harmonic transition-state theory on r2SCAN+rVV10//rev-vdW-DF2 predicts that the reaction AlH3(N(CH3)3)* → AlH2(N(CH3)3)* + H* on Al/Rh-terminated RhAl(110) precovered with 15.8 Rh per nm² (slab cell with a surface area of 1.01 nm²) (remark: the same calculation in rev-vdW-DF2 missed its lab check on clean surfaces' barriers; may be too fast, as any rise to the separated fragments isn't counted) has a log10 of the reaction probability per incident gas molecule at 300 °C of 0.0.
HSE06-D3(BJ)//r2SCAN+rVV10 gives the reaction Cd* + 2 F* + CH3OH(g) → Cd vacancy + CdF(OCH3)(g) + HF(g) at a top Cd atom (originally bonded to 7 F) on (111)-oriented CdF2 surface (1.50 nm² slab cell) (remark: r2SCAN+rVV10 missed its lab check on which materials etch) a ΔE_rxn per atom removed (overall reaction) of 4.60 eV.
rev-vdW-DF2 gives c-C(O)CCH2CHCCCH2CH2/Ir(100) a q_ads (Bader) of -0.92 e, a ΔΦ_ads at an area of 1.19 nm² per adsorbate of -1.06 eV and a top harmonic vibrational frequency of the adsorbed species of 3038 cm^-1.
a mean-field microkinetic model on rev-vdW-DF2 (worse than guessing on published processes) gives thermal ALD of W on W(110) from WCl6, then CH3CH2I, then H2 (doses: 10 Pa for 2 s then 100 Pa for 10 s then 100 Pa for 10 s, with 5 s purges) (remark: this model missed its lab check; by-products leave only because the model's crowding weakens their binding; self-limited growth, with solid WC favoured; not yet steady) a net growth per cycle (GPC) of W at 400 °C of 0.29 atoms/nm².
HSE06 on r2SCAN geometries predicts that a Zn atom (neighbours O at 1.96, 2.03, 2.05 and 2.25 Å; H at 1.77 Å; nearest metal In at 2.95 Å; 1.77 Å from the defect) at an O vacancy holding one H (charge -1; as H on metal; the missing O was bonded to 2 In, 1 Ga and 1 Zn; nearest metals In at 1.8 Å, Zn at 1.9 Å, Ga at 2.3 Å, In at 2.6 Å and Zn at 3.0 Å) in amorphous InGaZnO4 (remark: such values missed their lab check; a learned potential made the glass; it may ionize in a larger cell; metals trap two of the electrons, and in HSE06 such forms are almost never as stable as charge +1) has a nuclear quadrupole coupling constant C_Q of ⁶⁷Zn of -12.0 MHz and an electric-field-gradient (EFG) asymmetry η of 0.56.
HSE06 on r2SCAN geometries gives an In atom (bonded to 6 O; 3.95 Å from the defect) at interstitial H (charge +1; as a hydroxyl; nearest metals Zn at 2.3 Å, Zn at 2.4 Å, In at 2.5 Å, Zn at 2.5 Å and Zn at 2.6 Å) in a-InZnO (In:Zn = 1:2) (remark: such values missed their lab check, which had only other elements; a learned potential made the glass) a ¹¹⁵In nuclear quadrupole coupling constant (C_Q) of 231 MHz.
optB86b-vdW on r2SCAN geometries gives vacancy-mediated migration of Be in VN in P-6m2, No. 187 (on the V sublattice, in a pair with one V vacancy) (remark: not checked against measurements; a structure wasn't relaxed in its final electronic state; activation energies built on it missed their lab check) a migration barrier within the (001) plane of 2.67 eV, an upper bound on the 3D migration barrier of 3.17 eV and a maximum saddle-point energy of the dopant-moving jumps, with the lowest dopant–vacancy pair as zero of 2.37 eV.
r²SCAN gives a Ga atom (bonded to 4 O; 3.30 Å from the defect) at an O vacancy with one H 3.0 Å away (charge -1; as H on metal; the missing O was bonded to 2 Ga and 1 Zn; the metals nearest to the vacant site are Zn at 1.8 Å, In at 2.0 Å, In at 2.5 Å, Ga at 3.3 Å and Ga at 3.5 Å) in amorphous InGaZnO_x (In/Ga/Zn molar ratio 2/3/1) (remark: not checked against measurements; a learned potential made the glass; metals trap two of the electrons, and in HSE06 such forms are almost never as stable as charge +1; includes a lasting rearrangement of the glass; without the cell's charged background, about 0.2 eV higher per unit of positive charge; with the core hole its sign may differ) a Ga 1s XPS binding energy shift (initial-state approximation) referenced to the mean of all Ga sites in the defect-free film of 0.06 eV and a ΔEB(Ga 1s, initial state) with respect to the same site in the defect-free cell of 0.13 eV.
DD-RSH-CAM predicts that a Sc_{Al} center in zinc-blende AlP in F-43m, No. 216 has a single stable charge state of the dopant of 0.00 e.
LAK on r2SCAN geometries gives an O atom (bonded to 3 In at 2.06 to 2.25 Å) in In2O3 with an amorphous structure (defect-free, melt-quenched sample 7) (remark: such values missed their lab check; a learned potential made the glass) a NQCC C_Q for ¹⁷O of 4.56 MHz.
PBEsol on r2SCAN geometries predicts that Rh on Ti's site in amorphous TiSi (mean over sites) (remark: not checked against measurements; a learned potential made the glass; some hops don't start from their lowest state; some hops differ from the host atom's; sites were chosen for an easy hop of the host's atom) has a binding energy to a neighboring Ti vacancy (positive = attractive) of -0.30 eV and an activation energy offset from titanium self-diffusion by vacancy hopping (migration energy difference minus vacancy binding energy) of 0.04 eV.
LDA on r2SCAN+rVV10 geometries gives a hexagonal wurtzite ZnO(0001) slab between the Ti-terminated (111) surfaces of two TiC electrodes shorted together (single-domain film of 8 cation layers, rocksalt TiC strained to the film lattice) (remark: the same calculation in r2SCAN+rVV10 missed its lab check; the electrode is strained by up to 5.7%; an interface reacted; sensitive to the k-mesh; a band edge is near the Fermi level in r2SCAN+rVV10, so carriers may spill into the film; includes any change in the interface's bonding) a Φn(P away from electrode) − Φn(P toward electrode) of -1.38 eV.
r²SCAN predicts that an O atom (bonded to 2 In and 1 Ga; 2.99 Å from the defect) at interstitial H (charge -1; as H on metal; nearest metals In at 1.9 Å, In at 1.9 Å, In at 2.4 Å, In at 3.1 Å and In at 3.2 Å) in a-InGaO (In:Ga = 3:1) (remark: not checked against measurements; a learned potential made the glass; usually not the lowest form at this charge; without the cell's charged background, about 0.2 eV higher per unit of positive charge; with the core hole its sign may differ) has an O 1s XPS binding energy shift (initial-state approximation) referenced to the mean of all O sites in the defect-free film of -0.44 eV and a ΔEB(O 1s, initial state) with respect to the same site in the defect-free cell of -0.09 eV.
r²SCAN gives an H atom (neighbours In at 1.77 Å (which has 4 O), In at 1.91 Å (5 O); nearest O at 2.34 and 2.67 Å) at an O vacancy with one H 3.4 Å away (charge 0; as H on metal; the missing O was bonded to 3 In and 1 Ga; the metals nearest to the vacant site are In at 1.6 Å, Ga at 2.2 Å, In at 2.3 Å, In at 3.3 Å and Ga at 3.6 Å) in a-InGaO (In:Ga = 1:1) (remark: a learned potential made the glass; this form is never the stable one in HSE06) a spin-up minus spin-down s-electron count in the atomic PAW sphere of 0.004 electrons.
LAK on r2SCAN geometries gives wurtzite CdS (P63mc) with Ga on 6.25% of the Cd sites (1.2×10²¹ cm⁻³) (periodic array of neutral dopants, at the undoped r2SCAN+rVV10 lattice, no spin-orbit coupling) (remark: not checked against measurements) a shift with doping of the lowest-lying state of the split conduction band minimum (CBM) of -0.263 eV, an unfolded spectral weight of the lowest component of the split conduction band minimum of 85 %, a conduction band edge shift ΔEc on doping (second-lowest split level) of 0.781 eV and a spectral weight carried by the second-lowest level arising from the conduction-band-edge splitting of 13 %.
r²SCAN predicts that migration of the Hf_{Sn}–V_{Sn} pair in rutile SnO2 (path: the lowest for long-range travel along one line, charge -4) (remark: depends on the cell's size; not checked against measurements) has an Em(ΔV/V0 = -1.5%, hydrostatic strain) of 3.527 eV, an Em(ΔV/V0 = +1.5%, hydrostatic strain) of 3.506 eV, an activation energy for migration under -2% biaxial strain in the (001) plane of 3.502 eV, an activation energy for migration under +2% biaxial strain in the (001) plane of 3.375 eV, an activation energy for migration in the most favorable orientation, uniaxially stressed along [100] to -1% strain of 3.449 eV and an activation energy for migration in the most favorable orientation, uniaxially stressed along [100] to +1% strain of 3.442 eV.